{"formula": "thermal ALD of ScSi on Sc/Si-terminated ScSi(010) (axes c < a < b) from Sc(Me-amd)Cp2, then SiHCl3, then H2", "case": "doses: 10 Pa for 2 s then 100 Pa for 10 s then 100 Pa for 10 s, with 5 s purges, Me-amd: N,N'-dimethylacetamidinate", "xc": "a mean-field microkinetic model on RPBE//rev-vdW-DF2 (worse than guessing on published processes)", "remark": "this model missed its lab check; the model has no silicide that is richer in Si; the precursor already loosens a ligand as it lands; the model has no sink for the precursor's carbon, so any that stays limits growth; some by-products' volatility is assumed; saturation is unsure, as dense layers rebuild the surface; no growth of ScSi; that may be false, as this functional puts deposition too far uphill", "net Sc growth per cycle (100 °C) [atoms/nm²]": 0.00, "net Sc growth per cycle (200 °C) [atoms/nm²]": 0.00, "net Sc growth per cycle (300 °C) [atoms/nm²]": 0.00, "net Sc growth per cycle (400 °C) [atoms/nm²]": 0.00}